DFT results

Formula, Space group, Case, Method, Remark, Result
tetragonal AlB2N3, P-4m2, +0.5% biaxial strain in the (001) plane, r²SCAN, -, strain energy 0.612 meV per atom; direction-averaged in-plane stress σ_ip (positive for tension) 3.204 GPa
cassiterite (tin dioxide), -, -1% uniaxial strain along [001], r²SCAN, -, strain energy 1.362 meV per atom; applied uniaxial stress (σ > 0 for tension) -3.413 GPa
monoclinic Y2H2SeS3, Pm, "+1.5% uniaxial strain along [010], other dimensions held", PET-OMat-S+D3(BJ) (machine-learned potential), -, strain energy 1.212 meV per atom; applied uniaxial stress (σ > 0 for tension) 1.153 GPa
monoclinic HfTlS2Cl, P2_1/m, +3% uniaxial strain along [010], GGA-PBEsol, -, strain energy 5.502 meV per atom; applied uniaxial stress (σ > 0 for tension) 2.277 GPa
HgZn4SeTe4, Cm, -0.75% biaxial strain in the (001) plane, GGA-PBEsol, -, strain energy 0.664 meV per atom; direction-averaged in-plane stress σ_ip (positive for tension) -0.513 GPa
zinc-blende CdS, F-43m, +1.5% shear strain between [110] and [001], PET-OMat-S (machine-learned potential), -, strain energy 0.494 meV per atom; σ_shear 0.398 GPa
tetragonal Al4NSb3, I-42m, +1.5% uniaxial strain along [110], MACE-MPA-0 (machine-learned potential), -, strain energy 1.174 meV per atom; applied uniaxial stress (σ > 0 for tension) 1.076 GPa
rhombohedral ordered In0.5Al0.5P0.75Sb0.25, R3m, "+2% biaxial strain in the (11-20) plane, other dimensions held", r2SCAN+SOC, -, strain energy 10.03 meV per atom; direction-averaged in-plane stress σ_ip (positive for tension) 3.058 GPa
Hf2S3Se, Pm, -1.5% biaxial strain in the (100) plane, PET-MAD-S 1.6+D3(BJ) (machine-learned potential), -, strain energy 5.098 meV per atom; direction-averaged in-plane stress σ_ip (positive for tension) -2.397 GPa
monoclinic AlCuSTe, Cc, +1% biaxial strain in the (001) plane, PET-OMAD-S+D3(BJ) (machine-learned potential), -, strain energy 0.825 meV per atom; direction-averaged in-plane stress σ_ip (positive for tension) 0.630 GPa
wurtz-stannite Cu2MgSiS4, -, "-3.6% biaxial strain in the (010) plane, other dimensions held", GGA-PBEsol, -, strain energy 30.62 meV per atom; direction-averaged in-plane stress σ_ip (positive for tension) -7.923 GPa
rhombohedral ordered Mg0.25Hg0.75S0.5Te0.5, R3m, +1% biaxial strain in the (0001) plane, PBEsol+D3(BJ), -, strain energy 1.286 meV per atom; direction-averaged in-plane stress σ_ip (positive for tension) 0.766 GPa
CaWO4, I41/a, -1% uniaxial strain along [001], optB88-vdW, -, strain energy 0.456 meV per atom; applied uniaxial stress (σ > 0 for tension) -1.111 GPa
monoclinic Zn2SnCdTe4, C2/m, "+3% biaxial strain in the (010) plane, other dimensions held", GGA-PBEsol, doubtful: two programs disagree under PBEsol, strain energy 17.51 meV per atom
tetragonal ScMgNO, P4/mmm, +1.2% uniaxial strain along [001], r²SCAN, -, strain energy 1.344 meV per atom; applied uniaxial stress (σ > 0 for tension) 3.524 GPa
trigonal ordered In0.25Ga0.75P0.25Sb0.75, P3m1, "+2% uniaxial strain along [0001], other dimensions held", r²SCAN, -, strain energy 4.235 meV per atom; applied uniaxial stress (σ > 0 for tension) 2.374 GPa
In2Ga2As3Sb, P3m1, "+1% biaxial strain in the (0001) plane, other dimensions held", GGA-PBEsol, -, strain energy 2.140 meV per atom; direction-averaged in-plane stress σ_ip (positive for tension) 1.245 GPa
cubic Cu3N (copper nitride), Pm-3m, +1.5% biaxial strain in the (001) plane, LAK, -, strain energy 3.397 meV per atom; direction-averaged in-plane stress σ_ip (positive for tension) 2.908 GPa
tetragonal ordered Ge0.5Si2Sn0.5C2, I-4, -0.75% uniaxial strain along [001], vdW-DF2, -, strain energy 0.547 meV per atom; applied uniaxial stress (σ > 0 for tension) -1.601 GPa
tetragonal ordered W0.5Mo0.5Pt2, P4/mmm, +1.6% uniaxial strain along [001], optB88-vdW, doubtful, strain energy 3.421 meV per atom
polar orthorhombic hafnium oxide, Pca2_1, -1% uniaxial strain along [010], vdW-DF, -, strain energy 1.132 meV per atom; applied uniaxial stress (σ > 0 for tension) -3.079 GPa
orthorhombic ZrSi2C3, Imm2, -1.5% uniaxial strain along [010], PET-OMAD-S (machine-learned potential), -, strain energy 2.734 meV per atom; applied uniaxial stress (σ > 0 for tension) -4.075 GPa
β-HfMo2O8, C2/c, -1.5% uniaxial strain along [100], GGA-PBEsol, -, strain energy 0.832 meV per atom; applied uniaxial stress (σ > 0 for tension) -1.323 GPa
tetragonal InBN2, P-4m2, +3% uniaxial strain along [001], MS2, -, strain energy 9.655 meV per atom; applied uniaxial stress (σ > 0 for tension) 10.75 GPa
trigonal Sc2MgGeO6, P-3m1, +0.8% biaxial strain in the (0001) plane, LDA+SOC, -, strain energy 0.894 meV per atom; direction-averaged in-plane stress σ_ip (positive for tension) 1.581 GPa
tetragonal ordered Mg0.4Zn0.6Te, I-4m2, +0.75% uniaxial strain along [110], r2SCAN+D4, -, strain energy 0.176 meV per atom; applied uniaxial stress (σ > 0 for tension) 0.251 GPa
rhombohedral ordered HgSe0.4Te0.6, R3m, +0.75% uniaxial strain along [1-100], SevenNet-l3i5 (machine-learned potential), -, strain energy 0.214 meV per atom; applied uniaxial stress (σ > 0 for tension) 0.265 GPa
tetragonal CaRbH2F, P4/mmm, -0.8% uniaxial strain along [100], LDA, -, strain energy 0.238 meV per atom; applied uniaxial stress (σ > 0 for tension) -0.615 GPa
tetragonal TiCdLiNaO4, I-4, +1.5% biaxial strain in the (001) plane, CHGNet 0.3.0 (machine-learned potential), -, strain energy 0.714 meV per atom; direction-averaged in-plane stress σ_ip (positive for tension) 0.548 GPa
hexagonal tungsten carbide, P-6m2, +2.4% uniaxial strain along [0001], SevenNet-0 (machine-learned potential), -, strain energy 11.97 meV per atom; applied uniaxial stress (σ > 0 for tension) 15.51 GPa
triclinic ordered Al0.75Ga0.25O, P1, "+2.4% uniaxial strain along [001], other dimensions held", r²SCAN, -, strain energy 5.055 meV per atom; applied uniaxial stress (σ > 0 for tension) 4.503 GPa
wurtzite zinc selenide, P6_3mc, "+1% uniaxial strain along [11-20], other dimensions held", PBEsol+U, -, strain energy 0.714 meV per atom; applied uniaxial stress (σ > 0 for tension) 1.010 GPa